First-principles data

IrNiRh6 in C2/m, 193Ir Mössbauer spectroscopy | r²SCAN | Mössbauer quadrupole splitting of iridium -0.33 mm/s | electric field gradient V_zz at Ir -1.91 ×10²¹ V/m² | η of the EFG at Ir 0.93
Sc3Mg3PtAu2 in P-62m, 197Au Mössbauer spectrum | r²SCAN | Mössbauer quadrupole splitting of gold -0.31 mm/s | electric field gradient V_zz at Au -2.91 ×10²¹ V/m² | η of the EFG at Au 0.00
MnPd14Au in P4/mmm, 197Au Mössbauer spectrum | r²SCAN | Mössbauer quadrupole splitting of gold 0.21 mm/s | electric field gradient V_zz at Au 1.98 ×10²¹ V/m² | η of the EFG at Au 0.00
Au2PdZn4 in Cmmm, 197Au Mössbauer spectroscopy | r²SCAN | Mössbauer quadrupole splitting of gold 1.19 mm/s | electric field gradient V_zz at Au 11.1 ×10²¹ V/m² | η of the EFG at Au 0.19
VFeRhIr in I-4m2, 193Ir Mössbauer spectrum | r²SCAN | Mössbauer quadrupole splitting of iridium 1.84 mm/s | electric field gradient V_zz at Ir 11.9 ×10²¹ V/m² | η of the EFG at Ir 0.00
Ir2NiW in Pmmm, 193Ir Mössbauer spectroscopy | r²SCAN | Mössbauer quadrupole splitting of iridium 0.81 mm/s | electric field gradient V_zz at Ir 5.14 ×10²¹ V/m² | η of the EFG at Ir 0.34
Cr2IrN in R3m, 193Ir Mössbauer spectrum | r²SCAN | Mössbauer quadrupole splitting of iridium -0.97 mm/s | electric field gradient V_zz at Ir -6.18 ×10²¹ V/m² | η of the EFG at Ir 0.33
Ca2IrPt3Sn4 in P-4m2, 193Ir Mössbauer spectroscopy | r²SCAN | Mössbauer quadrupole splitting of iridium -0.67 mm/s | electric field gradient V_zz at Ir -4.38 ×10²¹ V/m² | η of the EFG at Ir 0.00
In6IrSe2S in P1, 193Ir Mössbauer spectrum | r²SCAN+rVV10 | Mössbauer quadrupole splitting of iridium 2.19 mm/s | electric field gradient V_zz at Ir 13.4 ×10²¹ V/m² | η of the EFG at Ir 0.59
IrPt3S8 in R-3m, 193Ir Mössbauer spectroscopy | r²SCAN+rVV10 | Mössbauer quadrupole splitting of iridium 2.68 mm/s | electric field gradient V_zz at Ir 17.4 ×10²¹ V/m² | η of the EFG at Ir 0.00
AuIrTi6 in Pm-3, 193Ir Mössbauer spectroscopy | r²SCAN | Mössbauer quadrupole splitting of iridium 0.18 mm/s | electric field gradient V_zz at Ir 1.06 ×10²¹ V/m² | η of the EFG at Ir 0.85
SrIr3Zn2 in P6/mmm, 193Ir Mössbauer spectrum | r²SCAN | Mössbauer quadrupole splitting of iridium -3.66 mm/s | electric field gradient V_zz at Ir -23.5 ×10²¹ V/m² | η of the EFG at Ir 0.26
AuHfPd2 in P4/mmm, 197Au Mössbauer spectroscopy | r²SCAN | Mössbauer quadrupole splitting of gold 2.39 mm/s | electric field gradient V_zz at Au 22.6 ×10²¹ V/m² | η of the EFG at Au 0.00
AuSc6Zn3 in P2_1/m, 197Au Mössbauer spectroscopy | r²SCAN | Mössbauer quadrupole splitting of gold 2.32 mm/s | electric field gradient V_zz at Au 19.8 ×10²¹ V/m² | η of the EFG at Au 0.80
hexagonal perovskite Ba3Ir2MgO9, 193Ir Mössbauer spectroscopy | r²SCAN | Mössbauer quadrupole splitting of iridium 3.12 mm/s | electric field gradient V_zz at Ir 20.2 ×10²¹ V/m² | η of the EFG at Ir 0.04
IrNa2O4Rb2 in P2_1/c, 193Ir Mössbauer spectroscopy | r²SCAN | Mössbauer quadrupole splitting of iridium 8.20 mm/s | electric field gradient V_zz at Ir 53.1 ×10²¹ V/m² | η of the EFG at Ir 0.11
Au3Pt2Sr in P6/mmm, 197Au Mössbauer spectroscopy | r²SCAN | Mössbauer quadrupole splitting of gold 2.97 mm/s | electric field gradient V_zz at Au 27.2 ×10²¹ V/m² | η of the EFG at Au 0.42
Sc2Ni3IrSi4 in P-4m2, 193Ir Mössbauer spectrum | r²SCAN | Mössbauer quadrupole splitting of iridium -0.83 mm/s | electric field gradient V_zz at Ir -5.36 ×10²¹ V/m² | η of the EFG at Ir 0.00
Ir2MoSi in P4/mmm, 193Ir Mössbauer spectrum | r²SCAN | Mössbauer quadrupole splitting of iridium -0.20 mm/s | electric field gradient V_zz at Ir -1.27 ×10²¹ V/m² | η of the EFG at Ir 0.00
Ir2PdZn6 in P-31m, 193Ir Mössbauer spectroscopy | r²SCAN | Mössbauer quadrupole splitting of iridium -4.24 mm/s | electric field gradient V_zz at Ir -27.5 ×10²¹ V/m² | η of the EFG at Ir 0.00
Ir2Te3 in Pbcn, 193Ir Mössbauer spectroscopy | r²SCAN | Mössbauer quadrupole splitting of iridium 0.47 mm/s | electric field gradient V_zz at Ir 2.84 ×10²¹ V/m² | η of the EFG at Ir 0.71
Th2AuSi3 in P-6m2, 197Au Mössbauer spectrum | r²SCAN | Mössbauer quadrupole splitting of gold 3.12 mm/s | electric field gradient V_zz at Au 29.4 ×10²¹ V/m² | η of the EFG at Au 0.00
Au2Hf2Mg in P4/mbm, 197Au Mössbauer spectroscopy | r²SCAN | Mössbauer quadrupole splitting of gold 1.79 mm/s | electric field gradient V_zz at Au 15.8 ×10²¹ V/m² | η of the EFG at Au 0.65
Ga4IrRh3Sr2 in P-4m2, 193Ir Mössbauer spectroscopy | r²SCAN | Mössbauer quadrupole splitting of iridium 3.92 mm/s | electric field gradient V_zz at Ir 25.4 ×10²¹ V/m² | η of the EFG at Ir 0.00